{"compound": "AlP₀.₁₈₇₅Sb₀.₈₁₂₅–InAs heterointerface, pseudomorphic on InAs(001)", "method": "HSE06 with spin–orbit coupling", "conduction band offset of InAs with respect to AlP₀.₁₈₇₅Sb₀.₈₁₂₅ [eV]": -1.156, "valence band offset of AlP₀.₁₈₇₅Sb₀.₈₁₂₅ with respect to InAs [eV]": 0.116, "computed Eg(AlP₀.₁₈₇₅Sb₀.₈₁₂₅) [eV]": 1.340, "computed Eg(InAs) [eV]": 0.300}